triclinic Ag2PdSnF8 (P-1, triclinic)
functional: r2SCAN + SOC
remark: The undoped crystal's own electrons and holes change the coefficient by 10 μV/K or more up to 10¹⁸ per cm³ at 900 K, and the second set's often at heavier doping and lower temperature too. Those values hang on the gap, and on giving electrons and holes the same relaxation time. r2SCAN usually makes a gap too narrow. HSE06 gives these bands a gap of 2.94 eV; The holes are so heavy that they may hop rather than move in bands, which the calculation assumes
undoped Seebeck coefficient at 600 K in the density-of-states scattering model: -107 uV/K
undoped Seebeck coefficient at 900 K in the density-of-states scattering model: 45 uV/K